Computed values

Compound & Case & Functional & Remark & C_Q (e²qQ/h) of ⁷¹Ga [MHz] \\
\hline
amorphous InGaZnO4 of low density (4.75 g/cm³) & Ga atom (bonded to 4 O; 3.76 Å from the defect) at an O vacancy (charge +2; the missing O was bonded to 2 In and 1 Ga; nearest metals Ga at 2.0 Å, In at 2.4 Å, Zn at 2.8 Å, Ga at 2.8 Å and In at 2.8 Å) & LAK on r2SCAN geometries & such values missed their lab check; a learned potential made the glass; includes a lasting rearrangement of the glass & 19.7 \\